Calculated properties

Within DFT (r2SCAN), BaIrGe (P213) is found to have an absorption cross section per particle volume (C_abs/V) for a small sphere immersed in water, 400 to 700 nm of 17 μm²/μm³ and an absorption cross section per particle volume (C_abs/V) for a small sphere immersed in water, 700 to 1350 nm of 7.8 μm²/μm³. Within r2SCAN+rVV10, AsIF3 (Pc) is found to have an absorption cross section per particle volume (C_abs/V) for a small sphere immersed in water, 400 to 700 nm of 23 μm²/μm³ and an absorption cross section per particle volume (C_abs/V) for a small sphere immersed in water, 700 to 1350 nm of 13 μm²/μm³. Within DFT (r2SCAN), Mg3Ni2Si (Fd-3m) is found to have an absorption cross section per particle volume (C_abs/V) for a small sphere immersed in water, 400 to 700 nm of 14 μm²/μm³ and an absorption cross section per particle volume (C_abs/V) for a small sphere immersed in water, 700 to 1350 nm of 4.1 μm²/μm³. MgPd2Ag6 (C2/m) was studied in DFT (r2SCAN), where its absorption cross section per particle volume (C_abs/V) for a small sphere immersed in water, 400 to 700 nm equals 32 μm²/μm³ and its absorption cross section per particle volume (C_abs/V) for a small sphere immersed in water, 700 to 1350 nm equals 2.2 μm²/μm³. Within DFT (r2SCAN), MgRh4Zn2Sn (P4/mmm) is found to have an absorption cross section per particle volume (C_abs/V) for a small sphere immersed in water, 400 to 700 nm of 18 μm²/μm³ and an absorption cross section per particle volume (C_abs/V) for a small sphere immersed in water, 700 to 1350 nm of 7.2 μm²/μm³. Within DFT (r2SCAN), TaNbMoMn (F-43m) is found to have an absorption cross section per particle volume (C_abs/V) for a small sphere immersed in water, 400 to 700 nm of 8.3 μm²/μm³ and an absorption cross section per particle volume (C_abs/V) for a small sphere immersed in water, 700 to 1350 nm of 4.6 μm²/μm³. Within r2SCAN+rVV10, MgIn5Se8 (F-43m) is found to have an absorption cross section per particle volume (C_abs/V) for a small sphere immersed in water, 400 to 700 nm of 2.5 μm²/μm³ and an absorption cross section per particle volume (C_abs/V) for a small sphere immersed in water, 700 to 1350 nm of 4.9 μm²/μm³. ZrFeNiAl (F-43m) was studied in DFT (r2SCAN), where its absorption cross section per particle volume (C_abs/V) for a small sphere immersed in water, 400 to 700 nm equals 13 μm²/μm³ and its absorption cross section per particle volume (C_abs/V) for a small sphere immersed in water, 700 to 1350 nm equals 6.5 μm²/μm³. Within DFT (r2SCAN), TiSb2 (Pnma) is found to have an absorption cross section per particle volume (C_abs/V) for a small sphere immersed in water, 400 to 700 nm of 7.6 μm²/μm³ and an absorption cross section per particle volume (C_abs/V) for a small sphere immersed in water, 700 to 1350 nm of 2.9 μm²/μm³. Within DFT (r2SCAN), ZrNb2Mo (P4/mmm) is found to have an absorption cross section per particle volume (C_abs/V) for a small sphere immersed in water, 400 to 700 nm of 11 μm²/μm³ and an absorption cross section per particle volume (C_abs/V) for a small sphere immersed in water, 700 to 1350 nm of 4.0 μm²/μm³. Within DFT (r2SCAN), LaYAl2 (Imm2) is found to have an absorption cross section per particle volume (C_abs/V) for a small sphere immersed in water, 400 to 700 nm of 14 μm²/μm³ and an absorption cross section per particle volume (C_abs/V) for a small sphere immersed in water, 700 to 1350 nm of 4.3 μm²/μm³. Within DFT (r2SCAN), Sc2InS (R-3m) is found to have an absorption cross section per particle volume (C_abs/V) for a small sphere immersed in water, 400 to 700 nm of 21 μm²/μm³ and an absorption cross section per particle volume (C_abs/V) for a small sphere immersed in water, 700 to 1350 nm of 5.7 μm²/μm³. Within DFT (r2SCAN), Nb3Ge (I-4) is found to have an absorption cross section per particle volume (C_abs/V) for a small sphere immersed in water, 400 to 700 nm of 12 μm²/μm³ and an absorption cross section per particle volume (C_abs/V) for a small sphere immersed in water, 700 to 1350 nm of 4.0 μm²/μm³. CaMnFeC2 (I-4m2) was studied in DFT (r2SCAN), where its absorption cross section per particle volume (C_abs/V) for a small sphere immersed in water, 400 to 700 nm equals 18 μm²/μm³ and its absorption cross section per particle volume (C_abs/V) for a small sphere immersed in water, 700 to 1350 nm equals 9.5 μm²/μm³. Within DFT (r2SCAN), PtAg3 (R-3m) is found to have an absorption cross section per particle volume (C_abs/V) for a small sphere immersed in water, 400 to 700 nm of 28 μm²/μm³ and an absorption cross section per particle volume (C_abs/V) for a small sphere immersed in water, 700 to 1350 nm of 2.4 μm²/μm³. La2Pt3Sn (P63/mmc) was studied in DFT (r2SCAN), where its absorption cross section per particle volume (C_abs/V) for a small sphere immersed in water, 400 to 700 nm equals 13 μm²/μm³ and its absorption cross section per particle volume (C_abs/V) for a small sphere immersed in water, 700 to 1350 nm equals 4.9 μm²/μm³. Within DFT (r2SCAN), Sr2RhPdAl6 (R-3m) is found to have an absorption cross section per particle volume (C_abs/V) for a small sphere immersed in water, 400 to 700 nm of 16 μm²/μm³ and an absorption cross section per particle volume (C_abs/V) for a small sphere immersed in water, 700 to 1350 nm of 4.9 μm²/μm³. Sc2ZnAs (Amm2) was studied in DFT (r2SCAN), where its absorption cross section per particle volume (C_abs/V) for a small sphere immersed in water, 400 to 700 nm equals 13 μm²/μm³ and its absorption cross section per particle volume (C_abs/V) for a small sphere immersed in water, 700 to 1350 nm equals 10 μm²/μm³. Ca2Pd5Au5 (Pmmm) was studied in DFT (r2SCAN), where its absorption cross section per particle volume (C_abs/V) for a small sphere immersed in water, 400 to 700 nm equals 19 μm²/μm³ and its absorption cross section per particle volume (C_abs/V) for a small sphere immersed in water, 700 to 1350 nm equals 4.6 μm²/μm³. La2Pd4GaAl (P-3m1) was studied in DFT (r2SCAN), where its absorption cross section per particle volume (C_abs/V) for a small sphere immersed in water, 400 to 700 nm equals 23 μm²/μm³ and its absorption cross section per particle volume (C_abs/V) for a small sphere immersed in water, 700 to 1350 nm equals 6.5 μm²/μm³. CaPtBi (F-43m) was studied in r2SCAN+rVV10, where its absorption cross section per particle volume (C_abs/V) for a small sphere immersed in water, 400 to 700 nm equals 14 μm²/μm³ and its absorption cross section per particle volume (C_abs/V) for a small sphere immersed in water, 700 to 1350 nm equals 13 μm²/μm³. Within DFT (r2SCAN), Sc7Sn3N2 (I4/mmm) is found to have an absorption cross section per particle volume (C_abs/V) for a small sphere immersed in water, 400 to 700 nm of 16 μm²/μm³ and an absorption cross section per particle volume (C_abs/V) for a small sphere immersed in water, 700 to 1350 nm of 6.4 μm²/μm³. Within DFT (r2SCAN), Mg2Au5Ga (I4/mmm) is found to have an absorption cross section per particle volume (C_abs/V) for a small sphere immersed in water, 400 to 700 nm of 16 μm²/μm³ and an absorption cross section per particle volume (C_abs/V) for a small sphere immersed in water, 700 to 1350 nm of 2.0 μm²/μm³. Within DFT (r2SCAN), CeNiSi (I41md) is found to have an absorption cross section per particle volume (C_abs/V) for a small sphere immersed in water, 400 to 700 nm of 21 μm²/μm³ and an absorption cross section per particle volume (C_abs/V) for a small sphere immersed in water, 700 to 1350 nm of 4.6 μm²/μm³. Cu2PtAl (F-43m) was studied in DFT (r2SCAN), where its absorption cross section per particle volume (C_abs/V) for a small sphere immersed in water, 400 to 700 nm equals 34 μm²/μm³ and its absorption cross section per particle volume (C_abs/V) for a small sphere immersed in water, 700 to 1350 nm equals 1.2 μm²/μm³. Cs3Ag2I7 (I4/mmm) was studied in r2SCAN+rVV10, where its absorption cross section per particle volume (C_abs/V) for a small sphere immersed in water, 400 to 700 nm equals 6.4 μm²/μm³ and its absorption cross section per particle volume (C_abs/V) for a small sphere immersed in water, 700 to 1350 nm equals 23 μm²/μm³. NiCu3 (Cmmm) was studied in DFT (r2SCAN), where its absorption cross section per particle volume (C_abs/V) for a small sphere immersed in water, 400 to 700 nm equals 19 μm²/μm³ and its absorption cross section per particle volume (C_abs/V) for a small sphere immersed in water, 700 to 1350 nm equals 3.7 μm²/μm³. Ba2MgSn (Fm-3m) was studied in DFT (r2SCAN), where its absorption cross section per particle volume (C_abs/V) for a small sphere immersed in water, 400 to 700 nm equals 24 μm²/μm³ and its absorption cross section per particle volume (C_abs/V) for a small sphere immersed in water, 700 to 1350 nm equals 6.6 μm²/μm³. Within DFT (r2SCAN), Ba2Pt6SnSi (C2/m) is found to have an absorption cross section per particle volume (C_abs/V) for a small sphere immersed in water, 400 to 700 nm of 17 μm²/μm³ and an absorption cross section per particle volume (C_abs/V) for a small sphere immersed in water, 700 to 1350 nm of 5.9 μm²/μm³. Within DFT (r2SCAN), HoIrIn (P-62m) is found to have an absorption cross section per particle volume (C_abs/V) for a small sphere immersed in water, 400 to 700 nm of 15 μm²/μm³ and an absorption cross section per particle volume (C_abs/V) for a small sphere immersed in water, 700 to 1350 nm of 5.4 μm²/μm³. Within r2SCAN+rVV10, KMnTe2 (I-4m2) is found to have an absorption cross section per particle volume (C_abs/V) for a small sphere immersed in water, 400 to 700 nm of 5.3 μm²/μm³ and an absorption cross section per particle volume (C_abs/V) for a small sphere immersed in water, 700 to 1350 nm of 24 μm²/μm³. Au4Zn2Ga (Cmcm) was studied in DFT (r2SCAN), where its absorption cross section per particle volume (C_abs/V) for a small sphere immersed in water, 400 to 700 nm equals 13 μm²/μm³ and its absorption cross section per particle volume (C_abs/V) for a small sphere immersed in water, 700 to 1350 nm equals 2.8 μm²/μm³.